DFT results

We ran PBEsol+D3(BJ) on In$_2$SiGeO$_7$ (Cm) (remark: doubtful) and found that its m$_h$* (harmonic average over directions) is 1.978 m_e.
When RbAuI$_2$Br (P$\bar{1}$) is calculated with GGA-PBEsol (remark: doubtful: the gap is so narrow that the bands may be inverted), the m$_h$* (harmonic average over directions) is 0.182 m_e.
When ordered BiSI$_{0.5}$Cl$_{0.5}$ (Pmn2$_1$) is calculated with r2SCAN+D3(BJ), the m$_h$* (harmonic average over directions) is 0.959 m_e and the ΔE$_{mix}$ vs. Pnma BiSCl and Pnma BiSI is 9.476 meV/atom.
When Sc$_9$AlIn$_2$N$_{12}$ (C2/m) is calculated with GGA-PBE, the m$_h$* (harmonic average over directions) is 0.437 m_e.
When ordered LuTa$_{0.5}$Nb$_{0.5}$O$_4$ (P2) is calculated with GGA-PBE, the m$_h$* (harmonic average over directions) is 1.774 m_e.
When ordered Cd$_{0.8}$Hg$_{0.2}$Te (Imm2) is calculated with GGA-PBE (remark: doubtful: the gap is so narrow that the bands may be inverted), the m$_h$* (harmonic average over directions) is 0.067 m_e.
When a two-dimensional crystal of ordered WS$_{1.5}$Se$_{0.5}$ (Cm) (1 layer) is calculated with PBE+D3(BJ), the m$_h$* (harmonic average over directions) is 0.438 m_e.
When Na$_4$MgTe$_2$Br$_2$ (I4/mmm) is calculated with GGA-PBE, the m$_h$* (harmonic average over directions) is 0.541 m_e, the Voigt–Reuss–Hill shear modulus is 13.92 GPa, the VRH Young's modulus is 34.85 GPa, the C$_{11}$ is 51.39 GPa, the C$_{12}$ is 20.99 GPa and the C$_{13}$ is 12.86 GPa.
When ordered Sc$_{0.6}$Al$_{0.2}$In$_{0.2}$N (Cmcm) is calculated with GGA-PBE (remark: doubtful), the m$_h$* (harmonic average over directions) is 0.347 m_e.
When ordered Zn$_{0.125}$Cd$_{0.875}$Te (P3m1) is calculated with GGA-PBE, the m$_h$* (harmonic average over directions) is 0.201 m_e.
When ordered W$_{0.25}$Mo$_{0.75}$S$_{1.5}$Te$_{0.5}$ (Pm) is calculated with PBE+D3(BJ) (remark: doubtful: the gap is so narrow that the bands may be inverted), the m$_h$* (harmonic average over directions) is 1.957 m_e.
When ordered Ge$_{1.5}$Sn$_{1.5}$N$_4$ (C2) is calculated with GGA-PBE, the m$_h$* (harmonic average over directions) is 1.566 m_e.
When a two-dimensional crystal of SnPtSSe$_3$ (Pm) (4 layers) is calculated with GGA-PBEsol (remark: doubtful: the gap is so narrow that the bands may be inverted), the m$_h$* (harmonic average over directions) is 0.523 m_e.
We ran GGA-PBEsol on a two-dimensional crystal of rhombohedral BN (2 layers) and found that its m$_h$* (harmonic average over directions) is 1.273 m_e.
We ran GGA-PBEsol on Sn2SiGeO8 (Pmmm) and found that its m$_h$* (harmonic average over directions) is 1.684 m_e, its Voigt–Reuss–Hill shear modulus is 105.3 GPa, its VRH Young's modulus is 271.7 GPa, its maximum zone-centre vibrational frequency of the computational cell is 859.6 cm-1, its Poisson's ratio ν$_H$ in the Hill approximation is 0.290 and its polycrystalline longitudinal sound velocity is 7.623 km/s.
We ran WC on In$_2$GaAl$_3$P$_6$ (P31m) and found that its m$_h$* (harmonic average over directions) is 0.304 m_e.
We ran GGA-PBEsol on ordered Mg$_{0.2}$Zn$_{0.8}$Se (Cm) and found that its m$_h$* (harmonic average over directions) is 0.273 m_e.
We ran PBE+D3(BJ) on a sheet of Hf3Se5Te (R3) (1 layer) and found that its m$_h$* (harmonic average over directions) is 0.165 m_e.
When MoW$_2$O$_9$ (P$\bar{3}$m1) is calculated with GGA-PBEsol (remark: doubtful: the gap is so narrow that the bands may be inverted), the m$_h$* (harmonic average over directions) is 1.694 m_e.
When ordered Cd$_{0.2}$Zn$_{0.8}$Se (Cm) is calculated with DFT-LDA, the m$_h$* (harmonic average over directions) is 0.247 m_e.
We ran PBE+D3(BJ) on Hg2GeO4 (Fddd) (remark: doubtful) and found that its m$_h$* (harmonic average over directions) is 1.937 m_e.